Computed values

We ran LDA on In$_{5}$P$_{4}$As [R3m] (remark: doubtful: it includes the strain energy of another functional's geometry) and found that its E$_{f}$ is -0.20 eV atom⁻¹. When N$_\text{O}$ (next to 2 Hf) in Ba$_{2}$HfZrO$_{6}$ [P4/mmm] (1 of 18 replaced) is calculated with GGA-PBEsol, the cell parameter a is 5.899 angstrom, the c-axis lattice parameter is 4.204 angstrom, the average of the 2 shortest interatomic distances from the doping site is 2.146 angstrom and the change in cell volume per atom is 0.686 %. We ran GGA-PBE on a (001)-oriented film of ScN (~9 Å thick, outermost Sc replaced by Y) and found that its ionization potential (IP) is 2.22 eV. We ran MACE-MPA-0 (machine-learned potential) on Se$_\text{S}$ in ZrSiS [P4/nmm] (1 of 8 replaced) and found that its energy of substitution is 0.50 eV. We ran HSE06@PBE on a sheet of W2SSe3 [P2/m] (1 layer) and found that its theoretical energy band gap is 2.18 eV. We ran r²SCAN on the (100) surface of NiCu4 [C2/m] (10.7 Å film) and found that its WF is 4.64 eV. We ran GGA-PBEsol on a (101)-oriented surface of tetragonal WSi$_{2}$ [I4/mmm] (11.9 Å slab) and found that its mean nearest-neighbour distance is 2.561 angstrom, its slab thickness d between the centres of the outermost atoms is 10.69 angstrom and its minimum atomic pair distance r$_{min}$ is 2.533 angstrom. We ran r²SCAN on a (11$\bar{2}$0)-oriented surface of WC-type VC (8.4 Å slab) and found that its D(E) averaged from about 0.2 eV below to about 0.2 eV above E$_{F}$ is 0.626 states/eV per atom, its spin polarization near the Fermi level is -15.40 % and its maximum local spin moment is 0.805 Bohr magnetons.